Computed values

Ir growth on Ir(111) by thermal ALD with alternating pulses of Ir(C2H4)2(acac) and H2O2, doses: 10 Pa for 2 s then 100 Pa for 10 s, with 5 s purges, acac: acetylacetonate | a mean-field microkinetic model on optB88-vdW//rev-vdW-DF2 (worse than guessing on published processes) (remark: this model missed its lab check; the model has no sink for the precursor's carbon, so any that stays limits growth; self-limited growth, with solid C favoured) | net areal density of Ir atoms added per cycle at 200 °C 1.4 atoms/nm²